Computed values

Ca2MoO5 [C2] by G0W0 from r²SCAN, before the exciton → calculated G0W0 band gap without excitonic effects 5.24 eV
B20 CoGe by r2SCAN → crystallographic density Dx 9.05 g/cm^3, energy relative to the most stable decomposition products 84 meV per atom, E_coh 4.32 eV per atom, DOS at EF 0.25 per eV per atom [experiment: CoGe (Ni3Sn4 type, C2/m): density = 8.24 g/cm³ (pycnometric)]
ScSbO3 (10-11) [No. 160] by r²SCAN+rVV10 → E_surf 0.86 J/m2
Os2Al3 [No. 139] by r2SCAN → mean atomic volume 13.7 Å^3/atom
Rh2As [No. 62], Ar interstitial (Ar_i) by r2SCAN → lattice volume expansion due to a single argon interstitial 49.5 Å^3, net cell magnetic moment change ΔM for one added Ar atom 0.00 μ_B
stibnite-type BiSbSe3 by r²SCAN+rVV10 → enthalpy of formation -0.35 eV per atom
Hf2CN (10-14) [No. 166] by r2SCAN → E_surf 1.76 J/m2
Zr2Ni3Ga5 [No. 72] by r2SCAN (remark: the magnetic order is undecided) → magnetic moment 0.03 μB per atom
Ga7Sn8WF40 [No. 2] by r2SCAN → modulus of rigidity 19 GPa, Young's modulus E 45 GPa
TaRu7 [P-6m2], dilute V solute by r2SCAN → dilute heat of solution of V -0.83 eV, dissolution energy of vanadium at saturation 0.10 eV, change in crystal volume on incorporating a single vanadium impurity -4.5 Å^3
ThAl2 [No. 191] by LDA → modulus of rigidity 63 GPa, Young's modulus E 154 GPa
Ba8Ta7MoO16N8 [No. 99] by r2SCAN → enthalpy of formation -2.54 eV per atom
PbIn2O5 [No. 63] by r2SCAN (remark: no self-trapped carrier was found) → EST (electron) 0.00 eV
Mg(IO3)2 [P21] by HSE06 → mean atomic volume 15.4 Å^3/atom
Ca2DyPd3 [No. 65] by r2SCAN (remark: 4f levels left out) → calculated band gap Eg 0.00 eV
Y2Te3 [Fddd], no spin by r²SCAN+rVV10 → crystallographic density Dx 5.38 g/cm^3, E_coh 4.92 eV per atom
NiGaO3 [No. 2] by r2SCAN → modulus of rigidity 97 GPa, Young's modulus E 254 GPa
Mg2HgZnSe4 [No. 121] by r²SCAN+rVV10 → magnetic moment 0.00 μB per atom
ordered Hf0.9375Zr0.0625O2 [No. 1] by r2SCAN → calculated band gap Eg 4.54 eV
Sr4CaO5 [R-3m] by G0W0 with spin-orbit coupling → calculated band gap Eg 5.67 eV
Li3CoFe2O6 [C2/m] by HSE06 → calculated band gap Eg 3.18 eV
VSe7F48 [No. 148] by HSE06+D3 (remark: the magnetic order is undecided) → largest local moment 0.18 μ_B, magnetic polarization J 0.01 T
CaLaFeSnO6 [Pc], (11-3) surface by r2SCAN → E_surf 1.25 J/m2
TbCo2Ge2 [No. 139] by r2SCAN (remark: 4f levels left out) → calculated band gap Eg 0.00 eV
Ta11WSi24 [No. 5] by r2SCAN → crystallographic density Dx 9.18 g/cm^3, energy relative to the most stable decomposition products 8 meV per atom, E_coh 6.20 eV per atom, DOS at EF 0.33 per eV per atom
K2Mg2O3 [P21/c] by G0W0 from r²SCAN → calculated smallest vertical QP gap minus fundamental QP gap (G₀W₀ without e–h interaction) 0.00 eV
BaMg2P2 [P-3m1], (11-20) surface, against: water by band alignment (HSE06, as a correction to r²SCAN+rVV10) → HSE06 driving force for photocatalytic H₂ evolution at pH 7 1.43 eV, band-edge overpotential for oxygen evolution χ(O₂) at pH 7 (HSE06) -0.88 eV, limiting driving force for water splitting at pH 7 (HSE06) -0.88 eV
In2VTe4 [No. 164] by r²SCAN+rVV10 → sliding energy barrier 1.63 meV/Å^2
SiS [No. 36] by the study of doping limits (r²SCAN+rVV10, against HSE06's band edges) → lowest Fermi level attainable by p-type doping, referenced to the VBM -1.45 eV
SiSeS [No. 14], P interstitial (P_i) by r²SCAN+rVV10, against HSE06's band edges → depth of the donor charge transition level from the CBM 2.53 eV, acceptor level position above Ev 2.15 eV, energy separation between the deepest defect level and the nearest band edge 1.55 eV
GdHfRh2 [No. 123] by r2SCAN → calculated band gap Eg 0.00 eV
Sr4GeAs4 [No. 218] by r²SCAN+rVV10 → crystallographic density Dx 4.59 g/cm^3, energy relative to the most stable decomposition products -30 meV per atom, E_coh 3.87 eV per atom